DFT results

HfZrI4Cl2 (space group C2, No. 5), (001) in-plane biaxial strain of +1% by optB88-vdW -> average volume per atom 33.8 Å³/atom
Np3Se4 (space group I-43d, No. 220), uniaxial strain ε = +2.4% along [001] by MVS -> net spin moment 1.84 μ_B/atom
AuGaSTe (space group P3m1) by HSE06+D3(BJ) (remark: doubtful: it includes the strain energy of another functional's geometry) -> enthalpy of formation -0.03 eV per atom
Ta5WCr4 (space group P4/mmm, No. 123) by HISS -> density of states N(E) averaged over approximately E_F ± 0.2 eV 0.676 states/eV per atom
C4H10N2O4 (space group Pccn, No. 56), (010) in-plane biaxial strain of +2% by rVV10 -> electron effective mass m* 3.22 m0
tantalum heminitride (Ta2N) (space group P-31m, No. 162), uniaxial strain ε = -2.4% along [1-100] by DFT (r2SCAN) -> lattice constant a 5.203 Å, c-axis lattice parameter 4.976 Å, crystallographic density D_x 15.81 g/cm^3, average nearest-neighbor distance ⟨d_NN⟩ 2.134 Å, shortest Ta–neighbor distance in the first coordination shell 2.125 Å, distance from Ta to its farthest first-shell neighbor 2.170 Å; vs expt.: unstrained Ta2N (P63/mmc): density 15.6 g/cm³ (300 K, bulk material); unstrained Ta2N (β, P-31m): a = 5.285, c = 4.919 Å
Cu4As6N12O (space group I-43m, No. 217) by PET-OMat-S (machine-learned potential) -> average volume per atom 13.2 Å³/atom
V3MoC4 (space group P4/mmm, No. 123) by DFT (r2SCAN) -> calculated E_gap 0.00 eV
Lu2CuO4 (space group I4/mmm), on the lattice of La2CuO4 by PBEsol+DMFT -> largest long-lived d-shell local moment in the paramagnetic state 0.233 μ_B, largest unscreened (instantaneous) d-shell local moment 0.787 μ_B, ratio of the quasiparticle effective mass to the band mass 1.952
Y4RuNi3 (space group I4/mmm, No. 139), ε_biax = +1.5% in the (001) plane, all other strains zero by DFT (r2SCAN) -> calculated E_gap 0.00 eV
HgSn3TeSe3 (space group Amm2), on the lattice of PbSn3TeSe3 by DFT (PBEsol) -> calculated E_gap 0.00 eV
SO2Cl2 (space group Fdd2) by r2SCAN+rVV10 (remark: doubtful: it includes the strain energy of another functional's geometry) -> enthalpy of formation -0.90 eV per atom
pyrite-type plumbic oxide (space group Pa-3, No. 205), +4.5% strain along the [001] axis, no transverse cell relaxation by DFT-LDA -> strain energy per atom 16.68 meV per atom, tension-positive uniaxial stress 8.762 GPa
Mg2HgC3N6 (space group C2/m, No. 12) by DFT (r2SCAN) -> average volume per atom 11.9 Å³/atom
TiAlO3 (space group Pnma, No. 62) by DFT (r2SCAN) -> average volume per atom 9.0 Å³/atom
YScNb3C4 (space group Cm, No. 8), (001) in-plane biaxial strain of -2.4% by DFT (r2SCAN) -> distance from Sc to its farthest first-shell neighbor 2.466 Å, relative change in the (001) interplanar spacing 1.413 %
Sc2PSe (space group Pmmn, No. 59), (001) in-plane biaxial strain of +1.5% by HSE12 -> calculated E_gap 0.00 eV
La3Cu (space group Cmcm, No. 63) by DFT (PBEsol) -> calculated E_gap 0.00 eV
Pb7S5Se2 (space group C2/m, No. 12) by DFT (r2SCAN) -> enthalpy of formation -0.68 eV per atom
Ba2HgMoO6 (space group Fm-3m, No. 225) by vdW-DF3-opt1 -> polycrystalline shear modulus in the Voigt-Reuss-Hill approximation 34.40 GPa, E_VRH 94.69 GPa, C11 173.3 GPa, C12 104.4 GPa, C44 34.38 GPa
AuCu3-type USn3 by MACE-MPA-0 (machine-learned potential) (remark: not the ground state) -> polycrystalline shear modulus in the Voigt-Reuss-Hill approximation 25.81 GPa, E_VRH 70.18 GPa, C11 106.3 GPa, C12 71.65 GPa, C44 33.74 GPa, Poisson's ratio (Voigt–Reuss–Hill average) 0.359
RhFeBi2O8 (space group Cmmm, No. 65) by OFR2 -> net spin moment 0.40 μ_B/atom
Sb2S3 (space group P21/m) by SOGGA -> calculated smallest valence-to-conduction band gap at the same k-point 1.087 eV; vs expt.: Sb2S3 (Pnma): smallest direct gap 1.72 eV (single crystal, direct, optical absorption)
Ni2PtAl3 (space group P3m1, No. 156) by DFT (r2SCAN) -> crystallographic density D_x 8.124 g/cm^3, average nearest-neighbor distance ⟨d_NN⟩ 2.466 Å, lattice constant a 2.771 Å, c-axis lattice parameter 12.10 Å, mean distance between the platinum site and the 12 closest atoms 2.707 Å
MgBeZn2Se4 (space group I-42m, No. 121) by DFT (PBEsol) -> electron effective mass m* 0.15 m0
ScGa2AlN4 (space group I-4, No. 82) by hybrid DFT (HSE06) -> calculated E_gap 4.29 eV
Sc4PSe3 (space group I4/mmm, No. 139) by DFT (PBEsol) -> bulk modulus 92 GPa
AlB3P3As (space group Cm) by hybrid DFT (HSE06) -> calculated E_gap 1.24 eV
Rb3NaAu2Bi2 (space group Pm, No. 6) by PET-MAD-S 1.6 (machine-learned potential) -> polycrystalline shear modulus in the Voigt-Reuss-Hill approximation 5.00 GPa, E_VRH 13.67 GPa, Poisson's ratio (Voigt–Reuss–Hill average) 0.368, longitudinal sound velocity v_l (polycrystalline) 1.957 km/s, polycrystalline shear wave velocity 0.895 km/s, θ_D from the mean sound velocity 90.68 K
AlB4N5 (space group I-4m2, No. 119), ε_biax = -1.5% in the (100) plane, all other strains zero by DFT (PBEsol) -> strain energy per atom 8.892 meV per atom, ⟨σ_∥⟩ (tension positive) -14.44 GPa
InAl5P6 (space group C222, No. 21) by GFN1-xTB (tight binding) (remark: without LO-TO splitting) -> highest Γ-point phonon frequency 395 1/cm
MgCd3SeTe3 (space group R3m, No. 160) by DFT (PBEsol) -> average volume per atom 32.2 Å³/atom